First-principles data

With r²SCAN+rVV10, we obtain for rhombohedral AuSnS2 (gold tin sulfide) (R-3m) an interband imaginary permittivity ε″ at 0.5 eV of 0.00, an interband imaginary permittivity ε″ at 0.75 eV of 0.00, an interband imaginary permittivity ε″ at 1 eV of 0.00, an interband imaginary permittivity ε″ at 1.25 eV of 0.00, an interband imaginary permittivity ε″ at 1.5 eV of 0.02 and an interband imaginary permittivity ε″ at 2 eV of 5.5.

With r²SCAN shifted to the HSE06 gap, we obtain for monoclinic Gd4Al4O11 (gadolinium aluminum oxide) (Pm) a static refractive index n(0) of 2.15, a high-frequency dielectric constant of 4.62, a real refractive index (589 nm) of 2.27, a long-wavelength refractive-index anisotropy of 0.108, a birefringence (λ = 589 nm) of 0.172 and a direct absorption onset at α = 1 μm⁻¹ of 2.54 eV.

With r2SCAN meta-GGA, we obtain for tetragonal HfGeAs (P4/nmm) a nearest-neighbour Ge–Ge distance of 2.59 angstrom and a shortest Hf–As distance of 2.75 angstrom.

With r2SCAN meta-GGA, we obtain for orthorhombic ordered Ba0.5Sr0.125Ca0.375 (Pmn2_1) a V/N of 55.7 Å^3/atom.

Calculations on Y2Mn3FeGe4 (P-4m2) with r2SCAN meta-GGA yield an yttrium electric field gradient (Vzz) of -1.44 ×10²¹ V/m², a (Vxx − Vyy)/Vzz at the Y site of 0.17, an iron electric field gradient (Vzz) of 1.46 ×10²¹ V/m² and a (Vxx − Vyy)/Vzz at the Fe site of 0.00.

Calculations on trigonal LaCoSeO6 (P312) with r²SCAN+U yield a magnitude of e²qQ/h at the O site of 7.98 MHz and a highest ν_NQR(O) of 2.19 MHz.

With r2SCAN meta-GGA, we obtain for orthorhombic Ti2CuB2 (titanium copper boride) (Cmmm) a R at λ = 450 nm of 41 %, a R at λ = 550 nm of 49 %, a R at λ = 633 nm of 47 % and a R at λ = 650 nm of 47 %.

Calculations on ZnIn2SeS3 (P2/m) with r²SCAN+rVV10 yield a shear modulus of elasticity of 20.6 GPa, a Young's modulus of 53.5 GPa, a Poisson ratio of 0.30, a density ρ of 4.70 g/cm3, a bulk modulus B of 40.8 GPa and a universal elastic anisotropy index of 1.2.

Calculations on monoclinic Pd2PtZn6 intermetallic (C2/c) with r2SCAN meta-GGA yield a D(EF) with spin-orbit interaction of 0.22 per eV per atom.

With r2SCAN meta-GGA, we obtain for orthorhombic La3Pd2In9 intermetallic (Immm) an interband imaginary permittivity ε″ at 0.5 eV of 53, an interband imaginary permittivity ε″ at 0.75 eV of 40, an interband imaginary permittivity ε″ at 1 eV of 35, an interband imaginary permittivity ε″ at 1.25 eV of 33, an interband imaginary permittivity ε″ at 1.5 eV of 33 and an interband imaginary permittivity ε″ at 2 eV of 23.

With r2SCAN meta-GGA, we obtain for orthorhombic Pt5Cu2Al intermetallic (Pbam) a computed electronic band gap Eg with SOC included of 0.00 eV.

Calculations on CaAc2InN (P4/mmm) with r²SCAN+rVV10 yield a computed electronic band gap Eg with SOC included of 0.00 eV.